Formula; System; Functional; Remark; Result
a Si dangling bond (backed by three Si) with N in place of the Si near the interface of Al2O3 on Si(001); 0.6 Å into the Si from interface 2, the lower (001) face of Si against Al2O3; HSE; "one site in one model; not checked against measurements"; passivation reaction energy (negative if exothermic) exchanging atoms with N2 molecules and Si (Fermi level at mid-gap of Si) -0.91 eV
a Si dangling bond (backed by two Ge and one Si) with N in place of the Si near the interface of HfO2/SiO2 on Si0.75Ge0.25(001) strained to Si; 0.6 Å into the Si0.75Ge0.25 from interface 4, the lower (001) face of Si0.75Ge0.25 against SiO2; HSE; "one site in one model; not checked against measurements"; passivation reaction energy (negative if exothermic) exchanging atoms with N2 molecules and Si (Fermi level at mid-gap of Si0.75Ge0.25) -0.48 eV